BaZnPb (P6$_3$/mmc), conduction electrons / HSE06+SOC / largest ratio of power factor to scattering time at 300 K 12 ×10¹⁰ W/(m K² s) / largest ratio of power factor to scattering time at 600 K 32 ×10¹⁰ W/(m K² s) / largest ratio of power factor to scattering time at 900 K 49 ×10¹⁰ W/(m K² s)